Computed values

OH-terminated amorphous SiO₂ (4.1 OH nm⁻²), reaction Mo(MeCp)(CO)2(NO) → Mo(MeCp)(CO)(NO)* + CO (Mo(MeCp)(CO)2(NO) = dicarbonyl(methylcyclopentadienyl)(nitrosyl)molybdenum) at a full inhibitor layer of (dimethylamino)trimethylsilane (bound by SiMe3(NMe2) + H* → SiC3H9* + C2H7N; 2.8 per nm²), less one molecule per cell,, cell footprint 1.45 nm², gas pressure set to 10 Pa by transition-state theory on rev-vdW-DF2//r²SCAN+rVV10 (remark: not checked against measurements; an unconfirmed saddle; one patch of a glass that a learned potential made; the slab has a lower form; with estimated vibrations) → common logarithm of the forward reaction rate coefficient (per second, from the adsorbed state) at 250 °C -5.7
OH-terminated amorphous HfO₂ (6.7 OH nm⁻²), reaction O-[C6H15Si]* + HfCl4 → O-HfCl3* + [C6H15Si]Cl at a full inhibitor layer of butyl(dimethylamino)dimethylsilane (bound by SiMe2(nBu)(NMe2) + H* → SiC6H15* + C2H7N; 2.5 per nm²), cell footprint 1.19 nm², gas pressure set to 10 Pa by transition-state theory on HSE06-D3(BJ)//r²SCAN+rVV10 (remark: not checked against measurements; one patch of a glass that a learned potential made; with estimated vibrations) → common logarithm of the forward reaction rate coefficient (per second, from the adsorbed state) at 250 °C -8.6
W (110), bare, reaction Hf(MeCp)2Me2 → Hf(MeCp)Me2* + MeCp* (Hf(MeCp)2Me2 = dimethylbis(methylcyclopentadienyl)hafnium) at a full inhibitor layer of bis(dimethylamino)dimethylsilane (bound by SiMe2(NMe2)2 → SiC4H12N* + C2H6N*; 1.3 per nm²), cell footprint 1.48 nm², gas pressure set to 10 Pa by transition-state theory on rev-vdW-DF2//r²SCAN+rVV10 (remark: not checked against measurements; from a constrained structure, not a true saddle; the inhibitors move aside, over an unknown barrier; with estimated vibrations) → common logarithm of the forward reaction rate coefficient (per second, from the adsorbed state) at 250 °C -31.8
Cu (111), bare, reaction HfCl4 → HfCl3* + Cl* at a full inhibitor layer of diethyl disulfide (bound by Et2S2 → 2 C2H5S*; 2.7 per nm²), cell footprint 1.48 nm², gas pressure set to 10 Pa by transition-state theory on optB88-vdW//r²SCAN+rVV10 (remark: not checked against measurements; an unconfirmed saddle; the inhibitors move aside, over an unknown barrier; with estimated vibrations) → common logarithm of the forward reaction rate coefficient (per second, from the adsorbed state) at 250 °C 5.7
clean (100)-oriented TiN surface, reaction [C5HF6O2]* + Mo(CO)6 → [C5HF6O2]Mo(CO)5* + CO at a full inhibitor layer of hexafluoroacetylacetone (enol) (bound by Hhfac → C5HO2F6* + ½ H2; 2.8 per nm²), less one molecule per cell,, cell footprint 1.78 nm², gas pressure set to 10 Pa by transition-state theory on rev-vdW-DF2//r²SCAN+rVV10 (remark: not checked against measurements; from a constrained structure, not a true saddle; its electronic state is in doubt; with estimated vibrations) → common logarithm of the forward reaction rate coefficient (per second, from the adsorbed state) at 250 °C -15.8
Ru (0001), bare, reaction [C5H14NSi]* + NiCp2 → C5H5* + [C5H14NSi]Ni(C5H5)* (NiCp2 = bis(cyclopentadienyl)nickel) at a full inhibitor layer of (dimethylamino)trimethylsilane (bound by SiMe3(NMe2) → SiC5H14N* + ½ H2; 1.9 per nm²), cell footprint 1.57 nm², gas pressure set to 10 Pa by transition-state theory on optB88-vdW//r²SCAN+rVV10 (remark: not checked against measurements; from a constrained structure, not a true saddle; with estimated vibrations) → common logarithm of the forward reaction rate coefficient (per second, from the adsorbed state) at 250 °C -18.5
Mo (110), bare, reaction MoCl5 → MoCl4* + Cl* at a full inhibitor layer of FC6H4NH2 (bound by FC6H4NH2 → C6H5NF* + ½ H2; 2.6 per nm²), less one molecule per cell,, cell footprint 1.54 nm², gas pressure set to 10 Pa by transition-state theory on rev-vdW-DF2//r²SCAN+rVV10 (remark: not checked against measurements; its electronic state is in doubt; with estimated vibrations) → common logarithm of the forward reaction rate coefficient (per second, from the adsorbed state) at 400 °C 10.2
OH-terminated amorphous Al₂O₃ (7.2 OH nm⁻²), reaction MoCl5 → MoCl4* + Cl* at a full inhibitor layer of phenylphosphonic acid (bound by PhPO3H2 + OH* → PC6H6O3* + H2O; 3.6 per nm²), cell footprint 1.11 nm², gas pressure set to 10 Pa by transition-state theory on rev-vdW-DF2//r²SCAN+rVV10 (remark: not checked against measurements; a higher saddle may lie on the way; an unconfirmed saddle; one patch of a glass that a learned potential made; the slab has a lower form; with estimated vibrations) → common logarithm of the forward reaction rate coefficient (per second, from the adsorbed state) at 400 °C -12.5